Simulation summary

Compound & Space group & Case & Functional & Remark & Result \\
\hline
gas-phase dissociative ionization e⁻ + Si(OMe)3(acac) → Si(OMe)2(acac)⁺ + OCH3 + 2 e⁻ & - & acac: acetylacetonato & B2GP-PLYP-D3(BJ)//ωB97X-D3(BJ) & not checked against measurements & 0 K thermochemical limit for the reaction 8.49 eV \\
clean Mo(110) & - & C atom (in C2H6NSi; bonded to 3 H and N; one of 2 alike) of reacted SiH3(NMe2) (split into C2H6NSi (on Mo) and 3 × H (on Mo)), at a coverage of 0.89/nm² & r²SCAN+rVV10 & other products may be lower & length of the shortest carbon–hydrogen bond 1.09 Å; distance from C to its farthest bonded H neighbor 1.10 Å; interatomic distance between bonded C and N atoms 1.45 Å; height relative to the topmost heavy atom of the surface before adsorption 4.3 Å \\
clean Cr$_2$O$_3$(01$\bar{1}$2) & - & reaction Cr* + CH3COOH(g) → Cr(CH3COO)* + H* (on O) at a top Cr atom (originally bonded to 5 O), in-plane supercell area: 1.32 nm2 & HSE06-D3(BJ)//r²SCAN+rVV10 & not checked against measurements & ΔE$_{rxn}$ for the ligand-uptake step -2.64 eV \\
β-phase ZrF$_4$(100) & - & ligand transfer F* + Al(CH3)2(OCH3) → OCH3* + AlF(CH3)2, which hands OCH3 to a top Zr atom (originally bonded to 6 F), in-plane supercell area: 1.54 nm2 & r²SCAN+rVV10 & - & zero-point correction to the activation barrier from the adsorbed state -0.02 eV; ΔZPE of the transition state relative to the separated reactants 0.01 eV; change in zero-point energy on adsorption, before reaction 0.03 eV; zero-point vibrational energy correction to the overall reaction energy, separated reactants to separated products 0.00 eV \\
(101) surface of α-cristobalite SiO$_2$ with a single-silanol density of 4.9 nm⁻² & - & C atom (in a molecule with no bond to the surface; bonded to 3 H and O; one of 2 alike) of intact adsorbed SiMe2(OMe)2, at a coverage of 0.61/nm² & r²SCAN ΔSCF on r²SCAN+rVV10 geometries & not checked against measurements & core-level C 1s binding-energy shift (relative to C bonded to 3 H and O in gaseous SiMe2(OMe)2) -0.06 eV; initial-state part of the C 1s shift (relative to C bonded to 3 H and O in gaseous SiMe2(OMe)2) 0.75 eV; final-state (screening) part of the C 1s shift (relative to C bonded to 3 H and O in gaseous SiMe2(OMe)2) -0.81 eV \\
HfZrO4 & Pc & vacancy of O next to a vacancy of O, on the O site with 2 Hf + 1 Zr neighbours at a mean 2.11 Å and the O site with 2 Hf + 2 Zr neighbours at a mean 2.19 Å, net spin 1 μB at charge +3 and 0 μB at charge +2, in a metastable form at charge +3 & r²SCAN & one charge is never the lowest (negative U); the pair isn't bound at some charges; such energies were too low in their lab check & vertical emission energy for recombination of a conduction band electron with the defect in charge state +3 0.77 eV; Franck-Condon photoionization energy for electron release from charge +2 2.59 eV \\
gaseous W(vtms)(CO)4 & - & name: tetracarbonyl(vinyltrimethylsilane)tungsten & ωB97M-V//ωB97X-D3(BJ) & not checked against measurements & vertical IP 7.29 eV; AIE (cation rearranges) 7.01 eV; electron affinity (vertical) 0.35 eV; adiabatic EA with rearrangement of the anion 1.50 eV; anion vertical detachment energy (after anion rearrangement) 2.30 eV \\
Co substituting for Ru at the Σ5 (210)[001] symmetric tilt grain boundary in RuAl with the CsCl structure & - & solute at the most compressed Ru site of the GB, 1 atom per 1.19 nm² & r²SCAN & not checked against measurements & bulk-to-segregation-site energy difference for the solute, substitutional in bulk RuAl as reference (negative = exothermic segregation) -0.03 eV \\